formula & method & remark & E$_{a}$ from the adsorbed reactant [eV] & energy of the activated complex relative to the reactant in the gas phase [eV] \\
\hline
Al(CH$_{3}$)$_{2}$Br* dissociation to Al(CH$_{3}$)$_{2}$* + Br* at the (321) surface of molybdenum & optB88-vdW//rev-vdW-DF2 & the same calculation in rev-vdW-DF2 missed its lab check; the barrier may be too low, as DFT didn't follow the whole path & 0.15 & -2.64 \\